Computed values

PBEsol gives Ga2CO in P3m1, trigonal a cell length a of 3.300 Å and a cell parameter along the c axis of 5.229 Å. r2SCAN predicts that cadmium chromium sulfide in I41/amd, tetragonal has a cell length a of 7.271 Å and a cell parameter along the c axis of 10.29 Å. PBE gives Al2Sc3N5 in Immm, orthorhombic a computed electronic band gap of 0.6 eV. LDA gives the (100) CuLaSrO4 surface in I4mm, tetragonal (3.8 Å thin film) an E_vac − E_VBM of 4.6 eV. PBEsol predicts that Co2InLi3O6 in C2/m, monoclinic (remark: doubtful) has an εs of 29. r2SCAN gives the (10-10) CrTiC2 surface in R-3m, rhombohedral (5.1 Å thin film) (remark: doubtful: it includes the strain energy of another functional's geometry) a surface formation energy of 3.2 J/m^2. PBEsol predicts that the (100) rutile vanadium dioxide surface (6.8 Å thin film) has a near-Fermi-level density of states (DOS, window half-width ≈ 0.2 eV) of 0.422 states/eV per atom, a spin polarization near the Fermi level of 81.22 % and a highest spin magnetic moment among all atomic sites of 1.418 μ_B. PBE+D3 gives the (11-20) Sn2GeSi surface in R3m, rhombohedral (6.4 Å layer with hydrogen surface passivation) an electron affinity (EA) of 3.4 eV. PBEsol gives CdPb3Te4 in R-3m, rhombohedral a computed electronic band gap of 0.3 eV. HSE06 gives the (11-20) SnPb2Se3 surface in P-3m1, trigonal (8.6 Å thin film) an electron affinity (EA) of 3.4 eV. PET-MAD-S 1.6 (machine-learned potential) predicts that B3InP2As2 in P1 has a mean atomic volume of 16 Å³/atom. PBEsol gives Ni substituting for Cu in Zr5CuPb3 in P63/mcm (1 in 4) (remark: doubtful: it includes the strain energy of another functional's geometry) an energy of substitution of -0.3 eV. HSE06@PBE gives In2CaP2 in P63/mmc, hexagonal a computed electronic band gap of 1.2 eV. HSE06 gives the (010) ZnMg5O6 surface in Cmmm, orthorhombic (19.0 Å thin film) a computed electronic band gap of 4.0 eV. r2SCAN gives a neutral N vacancy (VN) (site 2 of 2) in NbTaN in P31m, trigonal (27-site supercell) an average displacement of first-nearest-neighbor atoms away from the defect site of 0.012 Å and a largest displacement of a host atom of 0.040 Å. PBE gives a (110) film of titanium dioxide (thickness ~10 Å, Se replacing the outermost O atoms) (remark: doubtful) a near-Fermi-level density of states (DOS, window half-width ≈ 0.2 eV) of 0.266 states/eV per atom. LDA predicts that a neutral In vacancy (VIn) in GaInO3 in R3c, rhombohedral (relative to the pure elements, supercell of 40 atoms) has a defect formation energy of 9.2 eV. r2SCAN+D3(BJ) predicts that a sheet of GeSSe in P3m1, trigonal (2 layers thick) has a mean NN distance of 2.465 Å, a vertical distance between the top and bottom atoms of 8.887 Å and an average interlayer spacing of 6.019 Å. PET-OMat-S (machine-learned potential) predicts that neutral antisite P on the Al sublattice (PAl) (site 1 of 2) in GaAlP2 in P-4m2, tetragonal (relative to the pure elements, supercell of 24 atoms) has a defect formation energy of 3.0 eV. r2SCAN predicts that neutral antisite Sc on the In sublattice (ScIn) (site 1 of 3) in InScN2 in P3m1, trigonal (36-site supercell) has an average displacement of first-nearest-neighbor atoms away from the defect site of -0.036 Å and a largest displacement of a host atom of 0.058 Å. PBE predicts that a Pb-for-Ga substitution (PbGa) (site 3 of 3) in Al2Ga3As4Sb in Cm, monoclinic (1-in-9 replacement) (remark: doubtful: it includes the strain energy of another functional's geometry) has an energy of substitution of 1.3 eV. BLYP predicts that Ag5CuSn2 in P21/m (remark: doubtful) has a near-Fermi-level density of states (DOS, window half-width ≈ 0.4 eV) of 0.239 states/eV per atom. r2SCAN gives La2Zn6SnGe2 in Amm2 an E_form of -0.5 eV atom⁻¹. EAM (force field) predicts that the (110) surface of TiMg in Pm-3m (11.8 Å film) has a surface formation energy of 0.8 J/m^2. PBEsol gives a neutral O vacancy (VO) (site 3 of 6) in ZrHf3O8 in Amm2, orthorhombic (24-site supercell) a largest displacement of a host atom of 0.115 Å. PBE predicts that the (101) γ-titanium aluminide surface (13.9 Å thin film) has a mean NN distance of 2.787 Å, a distance between the top and bottom atomic planes of the slab of 11.72 Å and a shortest interatomic distance of 2.753 Å. PET-MAD-S 1.6 (machine-learned potential) predicts that SnSi3 in Fmm2, orthorhombic has an E_form of 0.2 eV atom⁻¹. PBE gives a neutral Ge vacancy (VGe) (site 2 of 2) in Si3CGe2 in P3m1, trigonal (24-site supercell) a near-Fermi-level density of states (DOS, window half-width ≈ 0.4 eV) of 0.251 states/eV per atom. PBE predicts that AgLi5Cl6 in P-3m1, trigonal has a computed largest eigenvalue gap in the neighborhood of the Fermi level of 3.334 eV and a computed energy gap between occupied and unoccupied states of 3.334 eV. PBE+D3(BJ) predicts that neutral antisite Hf on the Zr sublattice (HfZr) in ZrHfSe2Te2 in P2/m, monoclinic (24-site supercell) has a near-Fermi-level density of states (DOS, window half-width ≈ 0.4 eV) of 0.237 states/eV per atom. optB88-vdW predicts that the (110) CuPtHf2 surface in P4/mmm, tetragonal (9.4 Å thin film) (remark: doubtful: it includes the strain energy of another functional's geometry) has a surface formation energy of 1.8 J/m^2. revPBE+D3 gives the (10-10) surface of layered hexagonal AlN in P63/mmc (11.5 Å film) an E_vac − E_VBM of 4.5 eV. As measured, AlN (P63mc) has an ionisation energy of 9.5 eV (air-exposed epitaxial film, unchanged after sputter and anneal, synchrotron ARUPS).